First-principles data

Compound; Symmetry; System; Method; Remark; Result
RuCp2 adsorbed on Al/Ru-terminated RuAl(110); -; -; detailed balance with unit sticking on optB88-vdW//rev-vdW-DF2; the same calculation in rev-vdW-DF2 missed its lab check on binding energies; "log10 of the desorption rate constant in s⁻¹ (200 °C) 7.4; log10 of the desorption rate constant in s⁻¹ (300 °C) 8.9; log10 of the desorption rate constant in s⁻¹ (400 °C) 10.0"
MoF6_ad on the Si termination of tetragonal MoSi2(112) already bearing F adatoms at an areal density of 7.3 nm⁻²; -; in-plane cell area 1.24 nm²; optB88-vdW//rev-vdW-DF2; "the same calculation in rev-vdW-DF2 missed its lab check on clean surfaces; the surface itself rearranges; the layer rearranges into a higher form than its reference, and a lower one may exist; may include a further rebuilding of the surface"; adsorption energy (negative if bound) -1.25 eV
CH3CH2I adsorbed on Ru(0001) with an Cl precoverage of 5.9 nm⁻²; -; in-plane cell area 1.02 nm²; rev-vdW-DF2; -; "shortest bond from adsorbate I to surface Ru 2.69 Å; longest C-H bond length within the adsorbate 1.10 Å; C-C bond length within the adsorbate 1.51 Å; C-I bond length within the adsorbate 2.21 Å"
clean AlN(000-1)-2×2 with Al adatoms; -; "reaction AsH3(g) → AsH2* + H* (dissociative adsorption; AsH2 goes to the Al adatom and H to the N rest atom) at an adatom and the nearest rest atom (bare Al and bare N), 1.00 nm² cell"; ωB97M-V//r²SCAN+rVV10; not checked against measurements; "adsorption energy before reaction (negative if bound) -0.90 eV; reaction energy (from the separated reactants to the product) -3.23 eV"
initially bare monoclinic WO3(001), after replacing 3.7 O per nm² by 2 Cl each; -; removal of one surface atom as WO2Cl2(g), 1.08 nm² cell; RPBE//r²SCAN+rVV10; "not checked against measurements; an upper bound"; removal energy (at the easiest site found, with any ligands taken from the surface) 0.55 eV
reaction Ir(EtCp)(chd)(g) + 39/4 O2(g) → Ir(s) + C6H6(g) + 7 CO2(g) + 11/2 H2O(g); -; chd: 1,3-cyclohexadiene; ωB97M(2) with measured sublimation enthalpies; the same calculation in ωB97M-V missed its lab check; reaction enthalpy at 298 K -41.90 eV
HfZrO4; Pc, No. 7; Ta(Hf)-O(i) pair, polar orthorhombic phase, Hf and Zr in alternate (001) planes, charge -2, spin 1/2, about C1 symmetry, nucleus: O with 1 Ta at 2.12 Å, 2 Zr at 2.17 to 2.21 Å and 1 Hf at 2.27 Å, 2.12 Å from the atom with the most spin; HSE; -; "isotropic ¹⁷O hyperfine coupling a 0.53 MHz; axial ¹⁷O hyperfine coupling b (A∥ = a + 2b) -3.42 MHz; quadrupole coupling eQVzz/h of ¹⁷O 1.46 MHz; field-gradient asymmetry η 0.66; net spin on the atom (in its Voronoi cell) 0.033 electrons; net p spin on the atom (in its PAW sphere) 0.006 electrons"
AbBcBbA BcCaCcB → AbBcBbA CaAbAaC interlayer slide in parallel bilayer WSi2N4; -; under +2% biaxial strain, stacking listed bottom to top, anions in uppercase; r²SCAN+rVV10; not checked against measurements; "lattice constant (fixed at the lone layer's with this strain) 2.953 Å; change in the electrostatic potential step (vacuum above minus below) -330.5 mV; switchable 2D polarization (half the magnitude of the change in the vertical dipole per area) 1.463 pC/m; interlayer binding energy 27.23 meV/Å²; sliding barrier 14.85 meV per unit cell; sliding barrier per area 1.966 meV/Å²"
AlSb; F-43m, No. 216; O_Sb at the ISF on the (111) plane, charge state +1, relative to its bulk site on the lower-energy side of the polar fault; PBEsol on rescaled r²SCAN geometries (VASP); "not checked against measurements; uncertain by about 0.005 eV from the potential step across the fault"; "site energy (0.5 Å from the fault's middle towards the anion face, in hexagonal stacking) -0.039 eV; site energy (3.1 Å from the fault's middle towards the cation face, in hexagonal stacking) -0.049 eV"
gaseous Sb(CF3); -; name: (trifluoromethyl)antimony; G0W0@ωB97X-D3(BJ)//ωB97X-D3(BJ); not checked against measurements; "binding energy of occupied level 13 (counted from the highest, with levels of like energy grouped) 37.8 eV; binding energy of occupied level 14 (counted from the highest, with levels of like energy grouped) 40.4 eV"
α-Al2O3; -; Mo(Al) center, total spin moment of 0 μB in the -3 charge state and 1 μB in the -4 charge state, with a metastable structure in the -3 charge state; HISS + one-dimensional multiphonon theory with HSE06 coupling; "a lower electronic state was found; an unsure charge correction; the repulsion is overstated; depends on where the coupling is taken; such values missed their lab check badly, and real capture can be far faster"; direct multiphonon capture cross-section at 300 K (electron capture at charge -3) 2.9e-23 cm²
cubic ZnS (F-43m) with I on 3.12% of the S sites (8.0×10²⁰ cm⁻³); -; periodic array of neutral dopants, at the undoped r2SCAN lattice, no spin-orbit coupling; r²SCAN; the same calculation in HSE06 missed its lab check; calculated change in the band gap (undoped host with as many electrons in jellium) -0.018 eV
splitting of surface-bound Ta(HF)(NH) into surface-bound Ta(NH) and HF on the nitrogen-terminated (10-11) face of the epsilon phase of TaN; -; -; harmonic transition-state theory on r²SCAN+rVV10//rev-vdW-DF2; "the same calculation in rev-vdW-DF2 missed its lab check on barriers; freeing the products takes more than this barrier; a reactant or product has no intact minimum; further bonds break past the saddle"; "log10 of the forward rate constant in s⁻¹ (200 °C) 10.5; log10 of the forward rate constant in s⁻¹ (300 °C) 10.9; log10 of the forward rate constant in s⁻¹ (400 °C) 11.2"
Rh(CH2CHCH2)3* dissociation to Rh(CH2CHCH2)2* + CH2CHCH2* on CH2CHCH2-precovered Rh(111) (1.9 CH2CHCH2 nm⁻²); -; in-plane cell area 1.57 nm²; optB88-vdW//rev-vdW-DF2; "the same calculation in rev-vdW-DF2 missed its lab check on clean surfaces' barriers; the barrier may be far too high, as the path may not begin at the reactant's lowest pose; DFT didn't follow the whole path"; activation barrier from the adsorbed reactant 0.61 eV
amorphous indium zinc oxide with an atomic In:Zn ratio of 1:2; -; "Zn atom (bonded to 4 O; 3.96 Å from the defect) at an O vacancy (charge 0; the missing O was bonded to 2 In and 1 Zn; nearest metals Zn at 1.6 Å, In at 1.7 Å, In at 1.8 Å, In at 3.3 Å and Zn at 3.6 Å)"; HSE06 on r²SCAN geometries; "such values missed their lab check; a learned potential made the glass"; quadrupole coupling C_Q of ⁶⁷Zn 33.7 MHz
baddeleyite (ZrO2); -; Mg(Zr)-Si(Zr) pair, charge -2, C1 symmetry, atom: the defect's Si, with 4 O and 1 Mg as neighbours; r²SCAN; the structure may be metastable in r2SCAN; "on-site force constant (stiffest axis, with all other atoms held) 43.8 eV/Å²; on-site force constant (middle axis, with all other atoms held) 41.9 eV/Å²; on-site force constant (softest axis, with all other atoms held) 28.2 eV/Å²"
amorphous In-Ga-Zn oxide (In:Ga:Zn = 1:3:2); -; "In atom (bonded to 6 O; 3.78 Å from the defect) at an O vacancy holding one H (charge +1; as H on metal; the missing O was bonded to 2 Ga and 2 Zn; nearest metals Zn at 1.7 Å, Ga at 1.9 Å, Ga at 2.3 Å, Zn at 2.4 Å and Ga at 3.4 Å)"; HSE06 on r²SCAN geometries; "such values missed their lab check, which had only other elements; a learned potential made the glass"; quadrupole coupling C_Q of ¹¹⁵In -245 MHz
YF3(010) slab; -; ligand transfer F* + Sn(acac)2 → acac* + SnF(acac), which hands acac to a top Y atom (originally bonded to 8 F), surface area of 1.66 nm² per cell; transition-state theory on ωB97M-V//r²SCAN+rVV10; "r2SCAN+rVV10 missed its lab check on barriers; a lower path may exist; the products lie above the transition state"; "log10 of the rate constant of crossing the barrier in s⁻¹ (from an intermediate, 150 °C) 6.7; log10 of the rate constant of crossing the barrier in s⁻¹ (from an intermediate, 250 °C) 7.8; log10 of the rate constant of crossing the barrier in s⁻¹ (from an intermediate, 350 °C) 8.6"
Ti migration along the fcc Al Σ11 (332)[1-10] symmetric tilt GB; -; -; r²SCAN; this method missed its lab check; segregation energy from its most stable site in bulk Al (negative if bound) -0.10 eV
amorphous indium gallium zinc oxide with an atomic ratio of In:Ga:Zn = 5:1:6; -; "In atom (bonded to 5 O; 3.00 Å from the defect) at interstitial H (charge +1; as a hydroxyl; nearest metals Zn at 2.4 Å, Zn at 2.4 Å, In at 2.6 Å, Ga at 2.7 Å and In at 2.9 Å)"; HSE06 on r²SCAN geometries; "such values missed their lab check, which had only other elements; a learned potential made the glass"; quadrupole coupling C_Q of ¹¹⁵In 211 MHz
O3 on alpha-cristobalite SiO2(101) bearing 4.9 surface NH2 groups per nm²; -; molecular adsorption, coverage 0.61 nm⁻²; r²SCAN+rVV10; "the surface is metastable, as it has a lower form; at best metastable, as a reacted form is lower in r2SCAN+rVV10"; "shortest nonbonded distance from adsorbate O to surface N 2.53 Å; largest change in O-O bond length on adsorption 0.025 Å"
hexagonal La2O3; P-3m1, No. 164; Y(La) center, charge +1, spin 1/2, about C1 symmetry, nucleus: La with 7 O at 2.30 to 2.85 Å, 2.85 Å from the atom with the most spin; PBEsol on HSE06 geometries; the isotropic part lacks core polarization; "isotropic ¹³⁹La hyperfine coupling a -18.8 MHz; axial ¹³⁹La hyperfine coupling b (A∥ = a + 2b) 7.18 MHz"
amorphous indium gallium zinc oxide with an atomic ratio of In:Ga:Zn = 1:1:4; -; "O atom (bonded to 1 In, 1 Ga and 2 Zn; 2.82 Å from the defect) at an O vacancy holding one H (charge -1; as H on metal; the missing O was bonded to 1 Ga and 2 Zn; nearest metals Ga at 1.6 Å, Zn at 1.7 Å, Zn at 2.3 Å, Zn at 3.1 Å and Zn at 3.2 Å)"; r²SCAN; "such values missed their lab check; a learned potential made the glass; metals trap two of the electrons, and in HSE06 such forms are almost never as stable as charge +1; the sign means little, as η is near 1"; "quadrupole coupling C_Q of ¹⁷O -2.60 MHz; field-gradient asymmetry η 0.97"
the reaction SiHCl3* → SiHCl2* + Cl* on Ru/Si-terminated CsCl-type RuSi(110) precovered with 16.5 Ru per nm²; -; 0.97 nm² cell; r²SCAN+rVV10//rev-vdW-DF2; "the same calculation in rev-vdW-DF2 missed its lab check on clean surfaces' barriers; the surface itself rearranges; the program warned about an electronic state; an adsorbed state may be short-lived; the saddle is mainly another motion than the bond's breaking; further bonds break past the saddle"; reverse activation barrier from the separately adsorbed products 3.04 eV
NbC; Fm-3m, No. 225; Na(i) center; optB86b-vdW on r²SCAN geometries; "not checked against measurements; it pushes an atom of C off its site"; solution energy (against bulk Na) 9.22 eV
dissociation of adsorbed SiH4 into SiH3* and H* on Si-terminated Mo3Si(110) bearing 3.7 PF3 per nm²; -; in-plane cell area 1.35 nm²; r²SCAN+rVV10//rev-vdW-DF2; "the same calculation in rev-vdW-DF2 missed its lab check on clean surfaces' barriers; the layer rearranges into a higher form than its reference, and a lower one may exist"; "activation barrier from the adsorbed reactant 0.23 eV; reverse activation barrier from the separately adsorbed products 0.01 eV; energy of the transition state relative to the gas-phase reactant -0.94 eV; energy of the transition state less that on the clean surface, both relative to the gas 0.35 eV"
amorphous indium gallium zinc oxide with an atomic ratio of In:Ga:Zn = 2:1:1; -; "In atom (neighbours O at 2.08, 2.10, 2.12 and 2.14 Å; nearest metal Ga at 2.99 Å; 1.84 Å from the defect) at an O vacancy with one H 3.4 Å away (charge 0; as H on metal; the missing O was bonded to 3 In and 1 Zn; the metals nearest to the vacant site are Ga at 1.7 Å, In at 1.8 Å, In at 2.3 Å, Zn at 2.9 Å and In at 3.6 Å)"; r²SCAN; "a learned potential made the glass; this form is never the stable one in HSE06"; "net s spin on the atom (in its PAW sphere) 0.018 electrons; net p spin on the atom (in its PAW sphere) 0.018 electrons; net d spin on the atom (in its PAW sphere) 0.010 electrons"
normal Ge-Ge bond near the interface between nitrided GeO2 and Ge(001); -; distance to interface 2 = 0.1 Å, in a-GeO2, nearest neighbors 3 × Ge, 1 × O; TASK; "one site in one model; not converged with the cell's size; the same calculation in HSE06 missed its lab check"; effective correlation energy U (charge -1) -1.38 eV
amorphous InGaZnO4 generated with a cooling rate of 3 K/ps; -; "O atom (bonded to 2 In and 1 Ga; 3.90 Å from the defect) at interstitial H (charge -1; as H on metal; nearest metals In at 1.8 Å, Zn at 2.5 Å, Ga at 2.9 Å, In at 3.1 Å and Ga at 3.1 Å)"; LAK on r²SCAN geometries; "such values missed their lab check; a learned potential made the glass; usually not the lowest form at this charge; includes a lasting rearrangement of the glass"; quadrupole coupling C_Q of ¹⁷O 3.75 MHz
amorphous TiO2; -; reaction Ti-O + H2S → Ti-SH + H-O of one molecule with one Ti-O bond, at one 2.08 Å bond picked for a low transition state and for a low product, with the attacked Ti bonded to 5 O, and the leaving O to 2 Ti at an angle of 143° to the bond; r²SCAN on r²SCAN+rVV10 geometries; "not checked against measurements; a learned potential made the glass; other bonds change too; the search is unsure in glasses with a metal; includes a lasting rearrangement of the glass"; energy of the molecule beside the bond before it reacts (relative to the free gas and the empty glass) 0.78 eV
Sc-doped, O-deficient tetragonal HfO2 (P42/nmc) with Sc on 6.25% of cation sites and compensating vacancies on 1.56% of O sites; -; polar-phase (001) in-plane lattice, ε_∥ = -1%, this phase in its lowest-energy epitaxial orientation, single quasirandom Hf30Sc2O63 supercell; LDA; the same calculation in r2SCAN+rVV10 missed its lab check; energy relative to the polar Pca21 film 45.2 meV per formula unit
cubic BAs; F-43m, No. 216; Si(B)-Si(B) pair, lowest formation energy configuration for each q; r²SCAN; not checked against measurements; "lowest principal value of the elastic dipole (positive if it expands the crystal) (charge 0) 14.5 eV; middle principal value of the elastic dipole (positive if it expands the crystal) (charge 0) 26.1 eV; highest principal value of the elastic dipole (positive if it expands the crystal) (charge 0) 28.2 eV"